First-principles data

r2SCAN run on Co₂ZnGeSi [P3m1] finished: V/N = 13 A^3/atom
r2SCAN run on LiCuFe₂TeS₃ [P222₁] finished: V/N = 21 A^3/atom
PBE run on AgHgF₈ [C2/m] finished: V/N = 17 A^3/atom
r2SCAN+rVV10 run on CsCrF₅ [Pnma] finished: rigidity modulus = 13 GPa, Young's modulus (Y) = 33 GPa
r2SCAN+rVV10 run on Ca2EuPbO [P4/mmm] finished: maximum local moment m_max = 6.68 μB, volume magnetization μ_0M = 0.00 T, abs((N_↑ − N_↓)/(N_↑ + N_↓)) at E_F = 0.0 %, lowest energy among non-FM spin configurations, referenced to FM = -7 meV per magnetic atom
r2SCAN+rVV10 run on K₂Pt₃Si₂S₈ [C2/m] finished: net spin moment = 0.0 μB per atom
r2SCAN run on La₂RhTl₈ [P4/mmm] finished: rigidity modulus = 26.7 GPa, Young's modulus (Y) = 69 GPa
r2SCAN+U run on Co2WCl7 [P2/c] finished: V/N = 28 A^3/atom
r2SCAN+rVV10 run on Cs₂AgPS₄ [P1̄] finished: theoretical density = 3.84 g/cm³, energy relative to the most stable decomposition products = -10 meV/atom, E_coh per atom = 3.50 eV per atom
r2SCAN run on MgCo2Ni2B4 [P42mc] finished: net spin moment = 0.0 μB per atom
DD-r2SCANH with spin-orbit coupling run on CsPbTaO₄ [Cm] finished: calculated E_g = 4.3 eV
r2SCAN run on Dy₂MgSi₂ [P4/mbm] finished: formation enthalpy = -0.8 eV per atom
r2SCAN+rVV10 run on Be₂(BH₄)F₃ [P2₁] finished: formation enthalpy = -1.6 eV per atom
PBE run on YTiBSe [P6₃mc] finished: theoretical density = 5.26 g/cm³, energy relative to the most stable decomposition products = 462 meV/atom, E_coh per atom = 5.43 eV per atom, electronic density of states at the Fermi level N(E_F) = 0.31 per eV per atom
r2SCAN run on calcite-type ferrous carbonate finished: net spin moment = 0.0 μB per atom
r2SCAN run on calcium hexaborate [P1] finished: calculated E_g = 7.0 eV
r2SCAN run on CaTi₂O₄ [Cmcm] finished: theoretical density = 4.44 g/cm³, E_coh per atom = 6.49 eV per atom, electronic density of states at the Fermi level N(E_F) = 0.39 per eV per atom
r2SCAN run on CaAl₂ThO₆ [R32] finished: theoretical density = 6.71 g/cm³, energy relative to the most stable decomposition products = 32 meV/atom, E_coh per atom = 6.78 eV per atom
r2SCAN run on Y₄AuHg₃ [P4/mmm] finished: theoretical density = 9.66 g/cm³, energy relative to the most stable decomposition products = 12 meV/atom, E_coh per atom = 3.33 eV per atom, electronic density of states at the Fermi level N(E_F) = 0.63 per eV per atom
HSE06 run on matlockite-type calcium hydride chloride finished: calculated lowest direct bandgap = 5.03 eV, theoretical density = 2.51 g/cm³, energy relative to the most stable decomposition products = -16 meV/atom; vs lab value: density 2.45 g/cm³ (PbClF type, 298 K)
r2SCAN run on ordered LaHg₁.₅Zn₀.₅ [P6/mmm] finished: formation enthalpy = -0.5 eV per atom
r2SCAN+rVV10 run on NeTl₂Ca₃O₄ [P3̄m1] finished: rigidity modulus = 18.8 GPa, Young's modulus (Y) = 47.2 GPa
r2SCAN run on LaEuScZrO₆ [Pc] finished: V/N = 14 A^3/atom
r2SCAN+rVV10 run on LiScCrSe₃ [P6₃22] finished: theoretical density = 4.78 g/cm³, energy relative to the most stable decomposition products = 52 meV/atom, E_coh per atom = 4.36 eV per atom, electronic density of states at the Fermi level N(E_F) = 0.15 per eV per atom